DFT results

crystal  space group  system  theory  result
Al4Sb3As  P-43m  -  PET-MAD-S 1.6 (machine-learned potential)  formation energy -0.3 eV/atom
MgZnSSe  Pmm2  -  LDA  formation energy -1.0 eV/atom
SnSe2  -  atomically thin sheet  PBE+D3(BJ)  electron affinity 5.2 eV
Al4PAs3  Pmm2  -0.8% biaxial strain in the (001) plane  PBE  calculated band gap 1.4 eV